Simulation summary

Formula  Case  Theory  Remark  Change in polarization across the domain wall [μC/cm²]
(10-10) 180° domain wall in wurtzite CuBr  zigzag IDB*  PBEsol  not checked against measurements  60.4
the 180° domain wall on (10-10) in wurtzite AgI  the zigzag inversion boundary IDB*, at -3% biaxial strain across the polar axis  PBEsol  not checked against measurements  50.4